Within HSE, BaPb$_2$Ti$_3$O$_9$ in P3m1 (remark: doubtful: it includes the strain energy of another functional's geometry) is found to have an energy of mixing ΔE$_{mix}$ (reference states: BaTiO$_3$ and PbTiO$_3$, both in space group R3m) of 4.750 meV per atom. lithium gallium ditelluride (LiGaTe$_2$) in R3m was studied in SevenNet-l3i5 (machine-learned potential), where its cell volume per atom equals 31.1 Å³ per atom. Within MACE-MPA-0 (machine-learned potential), the neutral point defect V$_\text{N}$ (next to 2 Ge and 2 Si) in ordered Ge$_{1.5}$Si$_{1.5}$N$_4$ in R-3m (28-site supercell, all Δμ = 0 relative to the elemental phases) is found to have a formation energy E$_f$ of 2.97 eV. Within GFN1-xTB (tight binding), Sb substituting for Ge (site 3 of 4) in Ge4Si3C3 in Cm (1 in 12) is found to have a N(E) within ~0.4 eV of E$_F$ of 0.171 states/eV per atom.